First-principles data

[r2SCAN+U] AlMoB₂O₆ (space group R-3): net magnetic moment μ = 0.00 Bohr magnetons per atom
[r2SCAN+rVV10] CuFeSe2 (space group R3m): net magnetic moment μ = 0.00 Bohr magnetons per atom
[r2SCAN+rVV10] cesium silver zinc arsenide Cs₃AgZn₂As₃ (space group P-62m): net magnetic moment μ = 0.00 Bohr magnetons per atom
[r2SCAN+rVV10] Hg₃O₂Cl₂ (space group P-1): net magnetic moment μ = 0.00 Bohr magnetons per atom
[r2SCANh] AgSrTeF (space group P4/nmm): net magnetic moment μ = 0.00 Bohr magnetons per atom
[r2SCAN+rVV10] Ni-lizardite (1:1 nickel phyllosilicate) (remark: the magnetic order is undecided): net magnetic moment μ = 0.33 Bohr magnetons per atom
[PBE] VO₂ (vanadium(IV) oxide) (space group Pmn2₁): net magnetic moment μ = 0.00 Bohr magnetons per atom
[PBE] yttrium uranium rhodium boride YURh₆B₂ (space group Fm-3m): net magnetic moment μ = 0.12 Bohr magnetons per atom
[PBE] wurtzite ZnS (space group P63mc): net magnetic moment μ = 0.00 Bohr magnetons per atom
[r2SCAN] MgCdC₂O₆ (space group P-31c): net magnetic moment μ = 0.00 Bohr magnetons per atom
[r2SCANh] BiInO₃ (bismuth indate) (space group R3c): net magnetic moment μ = 0.00 Bohr magnetons per atom
[r2SCAN] thortveitite-type YPS: net magnetic moment μ = 0.00 Bohr magnetons per atom
[r2SCAN] magnesium beryllium hydride MgBeH₄ (space group I4₁/amd): net magnetic moment μ = 0.00 Bohr magnetons per atom
[r2SCAN+U] lithium cobalt manganese fluoride LiCoMnF₆ (space group P4₂nm): net magnetic moment μ = 0.00 Bohr magnetons per atom
[r2SCAN+rVV10] Ni₂Sr₂GeP (space group Pnma) (remark: the magnetic order is undecided): net magnetic moment μ = 0.14 Bohr magnetons per atom
[PBE] A15 V3Pt (space group Pm-3n): net magnetic moment μ = 0.00 Bohr magnetons per atom
[PBE] KNbF₆ (potassium hexafluoroniobate(V)) (space group Fm-3m): net magnetic moment μ = 0.00 Bohr magnetons per atom
[PBE] Hg₂Ge₂B₄O₁₁ (space group P1): net magnetic moment μ = 0.00 Bohr magnetons per atom
[r2SCAN] TbNbO4 (space group Imm2) (remark: 4f moments left out): net magnetic moment μ = 0.00 Bohr magnetons per atom
[r2SCAN+rVV10] calcium hafnium molybdenum oxide CaHfMoO₆ (space group P2₁2₁2): net magnetic moment μ = 0.00 Bohr magnetons per atom
[r2SCAN] niobium osmium boride NbOsB (space group P-62m): net magnetic moment μ = 0.00 Bohr magnetons per atom
[HSEsol] NbS2Br2 (space group C2/m): net magnetic moment μ = 0.00 Bohr magnetons per atom
[r2SCAN] CrLiGe₂O₆ (space group R3): net magnetic moment μ = 0.00 Bohr magnetons per atom
[r2SCAN+rVV10] Gd2Lu3P4 (space group R-3m): net magnetic moment μ = 0.00 Bohr magnetons per atom